formula & symmetry & method & volume [Å³/atom] \\
\hline
Ca$_{2}$MgZnAs$_{2}$Cl$_{2}$ & R3m & HSE & 25.4 \\